{"formula": "SrCo2P2", "sg": "I4/mmm", "case": "(101) surface, 7.1 Å film", "xc": "r2SCAN", "magnetization M [Bohr magnetons per atom]": 0.00}
{"formula": "CdHgSe2", "sg": "P3m1, #156", "xc": "PBEsol", "cell parameter a [Å]": 4.329, "unit-cell parameter c [Å]": 7.068}
{"formula": "Ga4SeS2Te3", "sg": "Cm", "xc": "PBE+D3(BJ)", "E_f [eV atom⁻¹]": -0.28}
{"formula": "Hf3ZrO8", "sg": "P1", "xc": "PBEsol", "remark": "doubtful", "hole conductivity effective mass (directional harmonic mean) [mₑ]": 2.574}
{"formula": "GeSi2O6", "sg": "C2, #5", "case": "Sb dopant on a Ge site (Sb_Ge), 1 in 4", "xc": "LDA", "M_tot per cell [μ_B]": 1.001, "maximum local spin moment [μ_B]": 0.225}
{"formula": "Li2TaNbO6", "sg": "R3, #146", "case": "neutral missing Li atom (v_Li) (site 2 of 2), 40-atom cell, from the pure elements", "xc": "PBEsol", "formation enthalpy [eV]": 5.16}
{"formula": "Sn2SSe3", "sg": "Cm, #8", "xc": "PET-OMat-S+D3(BJ) (machine-learned potential)", "Voigt–Reuss–Hill shear modulus [GPa]": 19.03, "Hill-averaged Young's modulus [GPa]": 48.78, "Poisson's ratio (Voigt–Reuss–Hill average)": 0.282}
{"formula": "SnSi2Ge3", "sg": "P3m1", "case": "(11-20) surface, 6.2 Å film, hydrogen-capped", "xc": "r2SCAN", "E_vac − E_VBM [eV]": 4.89}